Simulation summary

| formula | space group | system | theory | remark | result |
|---|---|---|---|---|---|
| Ge₄Se₃S | P-1 | Cᵢ center, alloy with an ordered atomic arrangement | r2SCAN+rVV10 | the spin is unsure; a lower state may be missing | number of unpaired spins in charge state +2 0.0; number of unpaired spins in charge state +1 1; number of unpaired spins in charge state 0 0.0; number of unpaired spins in charge state -1 1; number of unpaired spins in charge state -2 0.0; μ_C in the PAW sphere at defect charge state q = +1 0.15 Bohr magnetons |
| one N atom filling a single Nb vacancy 0.7 Å beneath the Si-terminated (10-12) facet of NbSi₂ | - | optimized geometry has N off its nominal site | rev-vdW-DF2 | metastable, as a structure with a displaced host atom lies lower | vertical offset of N above the highest atoms of the clean substrate -1.09 Å; displacement Δr of N from its nominal lattice site 1.47 Å; N–Si nearest-neighbour distance 1.74 Å; Bader charge on N -2.15 e; maximum atomic displacement d_max in the host 0.84 Å |
| zircon-type HfSiO₄ | - | (F_O + V_Si) complex, global-minimum configuration found for each charge state | DFT-HSE06 | not checked against measurements | algebraically smallest eigenvalue of Pij, the elastic dipole tensor, in the -3 charge state with EF at the valence-band edge (positive if the crystal expands) 11.8 eV; intermediate principal value of the elastic dipole tensor (positive = expansive) for charge state -3, Fermi level at the VBM 13.5 eV; P_max(q = -3, EF = E_VBM), largest eigenvalue of the elastic dipole tensor (positive = expansion) 21.4 eV |
| monoclinic HfO₂ | P2₁/c | Rh_Hf center, N↑ − N↓ equivalent to 0 μB at q = -3 and 1 μB at q = -4, higher-lying local minimum at q = -3 | DFT-HSE06 | a lower electronic state was found; one charge is never the lowest (negative U); the host also self-traps holes; such barriers missed their lab check, and real ones can be far lower | activation barrier for capture of a hole at charge -4, Marcus model 1.92 eV |